First-principles data

| compound | space group | system | theory | result |
|---|---|---|---|---|
| NbAu2Ag | - | slab cut parallel to the (110) plane, about 8 Å thick | WC | average DOS within approximately ±0.2 eV of the Fermi level 0.848 states/eV per atom |
| ZrCu5 | P6/mmm, #191 | point defect Hf_{Zr}, 1 in 6 | PBEsol | substitution energy E_sub 0.15 eV |
| Ga8P7As | P3m1, #156 | point defect V_{P}[0] (site 6 of 7), 48-atom cell | HLE16 | M_tot per cell 1.001 μ_B; largest local spin magnetic moment μ_spin 0.176 μ_B |
| CuGaTe2 | - | slab cut parallel to the (110) plane, about 8 Å thick, with Se for the outermost Te | SCAN | ionization potential (IP) 5.03 eV |
| La2RhSi3 | P6/mmm, #191 | point defect Si_{Rh}[0], 24-atom cell | PBEsol | average DOS within approximately ±0.4 eV of the Fermi level 0.447 states/eV per atom |
| In5AsSb4 | Cm, #8 | - | HSE06 | computed lowest direct band-gap energy E_dir 0.208 eV |
| Zr3Co2Cu3 | P-62m, #189 | (10-10) slab, 11.3 Å film | LDA | average DOS within approximately ±0.2 eV of the Fermi level 0.813 states/eV per atom |
| YScN2 | R-3m, #166 | (10-10) slab, 3.8 Å film | HSE12 | computed lowest direct band-gap energy E_dir 3.081 eV |
| Cu7Al | R-3m | (11-20) surface, 6.4 Å film | SOGGA | electron work function 4.36 eV |
| CaRh2Ge2 | P4/nmm, #129 | point defect V_{Rh}[0] (5-fold site), 30-atom cell | SG4 | average DOS within approximately ±0.4 eV of the Fermi level 0.450 states/eV per atom |
| Ca2Pd6Ge3 | P-62m, #189 | - | WC | average DOS within approximately ±0.4 eV of the Fermi level 0.477 states/eV per atom |
| Hf3Au5 | P4/mmm, #123 | (110) slab, 7.4 Å film | LDA | electron work function 4.34 eV |
| HfTi2N2 | Immm | (100) surface, 9.3 Å film | HSE06 | electron work function 3.13 eV |
| BaSe3 | Cmcm, #63 | (001) slab, 11.7 Å film | r2SCAN | ionization potential (IP) 4.67 eV |
| LaCuO3 | Pbcm, #57 | (010) slab, 6.3 Å film | r2SCAN+D3(BJ) | ionization potential (IP) 4.88 eV |
| eta-Fe5Si3 | - | point defect Li_{Fe} (8-fold site), 5% Li | r2SCAN | average DOS within approximately ±0.4 eV of the Fermi level 0.648 states/eV per atom; spin polarisation near the Fermi level -54.40 %; M_tot per cell 32.52 μ_B; largest local spin magnetic moment μ_spin 2.142 μ_B |
| La2Pt3HfGe4 | C222, #21 | point defect Sb_{Ge} (site 1 of 3), 1 in 12 | PET-OMat-S (machine-learned potential) | substitution energy E_sub 0.54 eV |
| TiTa5 | P21/m, #11 | (010) slab, 9.2 Å film | EAM (force field) | surface energy per unit area 1.86 J m⁻² |
| Hf2WAl2Ga | C2/m, #12 | - | HISS | V/N 17.2 Å³ per atom |
| Y3Pd2 | P4/mbm | (100) surface, 7.7 Å film | SevenNet-l3i5 (machine-learned potential) | surface energy per unit area 0.74 J m⁻² |
| MgCu5 | F-43m, #216 | point defect Pb_{Mg}, 1 in 4 | PBEsol | average DOS within approximately ±0.4 eV of the Fermi level 0.344 states/eV per atom |
| MgGa5O8 | F-43m, #216 | - | PBEsol+D3(BJ) | average DOS within approximately ±0.4 eV of the Fermi level 0.084 states/eV per atom |
| Nb2Ru | P-3m1, #164 | (10-10) slab, 7.8 Å film | PBEsol | average DOS within approximately ±0.2 eV of the Fermi level 0.987 states/eV per atom |
| Sc2RuCo | P4/mmm, #123 | (110) slab, 6.6 Å film | r2SCAN | surface energy per unit area 2.13 J m⁻² |